We ran HSE06 on r²SCAN geometries on an H atom (neighbours Ga at 1.61 Å (which has 4 O), Ga at 1.98 Å (4 O); nearest O at 2.44 and 2.60 Å) at an O vacancy holding one H (charge +1; as H on metal; the missing O was bonded to 3 Ga; nearest metals Ga at 1.8 Å, Ga at 2.2 Å, Ga at 2.4 Å, Ga at 3.3 Å and Ga at 3.5 Å) in amorphous gallium zinc oxide with an atomic Ga:Zn ratio of 5:1 (remark: such values missed their lab check, which had only other elements; a learned potential made the glass) and found that its C_Q (e²qQ/h) of ²H is 0.061 MHz and its quadrupolar asymmetry is 0.40.
We ran rev-vdW-DF2 on NHN* dissociation to N2* + H* at the (111) surface of molybdenum (remark: not checked against measurements) and found that its reaction energy at infinite separation of the adsorbed species is -0.58 eV.
We ran ωB97M-V//ωB97X-D3(BJ) on the gas-phase EI fragmentation LaBr2(NH2) + e⁻ → [LaBr(NH2)]⁺ + Br + 2e⁻ (remark: not checked against measurements) and found that its thermochemical threshold at 0 K is 10.08 eV.
We ran HSE on a vacant Si site near the SiO2/Si(001) interface (structural model 3) (2.0 Å into Si from interface 2, 4-fold Si-coordinated site) (remark: one site in one model; one charge is only metastable; the defect moves or rebonds away from this site; includes a wider rearrangement of the stack; not converged with the cell's size; this method missed its lab check) and found that its (-1/-2) charge transition level above the Si VBM is 1.45 eV, its separation of the Si conduction-band bottom from the -1/-2 charge-state transition level, E_CBM − ε is -0.32 eV, its -1/-2 trap level above the valence band edge of amorphous SiO2 is 5.60 eV and its energy from the -1/-2 transition level up to the amorphous SiO2 CBM is 1.88 eV.